First-principles data

compound	symmetry	method	closest In–P contact distance [Å]	closest Ba–P contact distance [Å]
Ba3In2P4	Pnnm	r2SCAN+rVV10	2.59	3.18